DFT results

crystal; case; method; remark; result
Ru(0001) slab, initially bare, with I surface coverage of 11.9 atoms per square nanometre; reaction HI(g) → I(surface) + 1/2 H2(g), 0.76 nm² surface cell; r2SCAN+rVV10; "this method missed its lab check; a rebuilt layer, which a real surface needn't reach"; mean differential reaction energy over the range from zero to this coverage -1.22 eV
restructured bare (001) surface of monoclinic ZrO2 following exchange of 11.2 oxygen atoms per nm² for 2 F apiece; reaction O(surface) + 2 HF(g) → 2 F(surface) + H2O(g), 1.07 nm² surface cell; r2SCAN+rVV10; "not checked against measurements; a rebuilt layer, which a real surface needn't reach"; "mean differential reaction energy over the range from zero to this coverage -2.02 eV; mean energy of reaction for raising the coverage from 8.4 per nm² to this value -1.68 eV"
initially clean rutile GeO2(110) with 2.8 adsorbed HBr molecules per nm²; reaction HBr(g) → HBr(surface, split or whole), 1.07 nm² surface cell; rev-vdW-DF2//r2SCAN+rVV10; "not checked against measurements; sensitive to the slab's thickness"; "mean differential reaction energy over the range from zero to this coverage -1.62 eV; mean energy of reaction for raising the coverage from 1.9 per nm² to this value -1.56 eV"
Br-terminated Si(100)-(2×1), one Br per dimer atom, after substituting F for 6.8 Br per nm²; reaction Br(surface) + 1/2 F2(g) → F(surface) + 1/2 Br2(g), 1.18 nm² surface cell; RPBE//r2SCAN+rVV10; r2SCAN+rVV10 missed its lab check on metals; mean differential reaction energy over the range from zero to this coverage -2.47 eV
InP(110) surface carrying 8.2 adsorbed oxygen atoms per nm², with no adsorbates beforehand; reaction O(g) → O(surface), 1.47 nm² surface cell; r2SCAN+rVV10; "this method missed its lab check on metals; a rebuilt layer, which a real surface needn't reach"; mean differential reaction energy over the range from zero to this coverage -5.93 eV
Au(100) slab, initially bare, with Cl surface coverage of 3.0 atoms per square nanometre; reaction 1/2 Cl2(g) → Cl(surface), 1.34 nm² surface cell; r2SCAN+rVV10; this method missed its lab check; "mean differential reaction energy over the range from zero to this coverage -1.60 eV; mean energy of reaction for raising the coverage from 0.7 per nm² to this value -1.61 eV"
initially bare Rh(111), after adsorbing 8.0 N per nm²; reaction 1/2 N2(g) → N(surface), 0.75 nm² cell; rev-vdW-DF2//r2SCAN+rVV10; "r2SCAN+rVV10 missed its lab check; r2SCAN+rVV10's magnetism here may be an artefact"; "mean differential reaction energy over the range from zero to this coverage 0.00 eV; mean energy of reaction for raising the coverage from 5.4 per nm² to this value 0.70 eV"
Cu2O(111), starting from the clean surface, with 0.8 O per nm² each exchanged for 2 Cl; reaction O(surface) + 2 HCl(g) → 2 Cl(surface) + H2O(g), 1.24 nm² surface cell; rev-vdW-DF2//r2SCAN+rVV10; "not checked against measurements; a rebuilt layer, which a real surface needn't reach; its electronic state is in doubt"; mean differential reaction energy over the range from zero to this coverage -3.03 eV
initially bare Ge(100), with buckled dimers (p(2×2)), after adsorbing 0.8 S per nm²; reaction H2S(g) → S(surface) + H2(g), 1.28 nm² cell; RPBE//r2SCAN+rVV10; r2SCAN+rVV10 missed its lab check on metals; mean differential reaction energy over the range from zero to this coverage -0.32 eV
initially bare Ag(111), after adsorbing 4.6 N per nm²; reaction NH3(g) → N(surface) + 3/2 H2(g), 0.86 nm² cell; RPBE//r2SCAN+rVV10; "r2SCAN+rVV10 missed its lab check; a rebuilt layer, which a real surface needn't reach"; mean differential reaction energy over the range from zero to this coverage 3.95 eV
initially bare bixbyite Y2O3(111) after replacing 9.3 O per nm² with S; reaction O(surface) + 1/2 S2(g) → S(surface) + 1/2 O2(g), 1.94 nm² surface cell; RPBE//r2SCAN+rVV10; "not checked against measurements; a rebuilt layer, which a real surface needn't reach"; mean differential reaction energy over the range from zero to this coverage 1.86 eV
GaAs(110) surface carrying 26.6 adsorbed oxygen atoms per nm², with no adsorbates beforehand; reaction O(g) → O(surface), 1.35 nm² surface cell; RPBE//r2SCAN+rVV10; "r2SCAN+rVV10 missed its lab check on metals; a rebuilt layer, which a real surface needn't reach"; mean differential reaction energy over the range from zero to this coverage -4.85 eV